monoclinic ZrInCuS3 in No. 11 was studied in DFT-r2SCAN, where its vib. free energy (50 K) equals 31 meV/atom, its vib. free energy (100 K) equals 26 meV/atom, its vib. free energy (200 K) equals 4 meV/atom, its vib. free energy (298 K) equals -29 meV/atom, its vib. free energy (600 K) equals -170 meV/atom and its vib. free energy (1000 K) equals -417 meV/atom.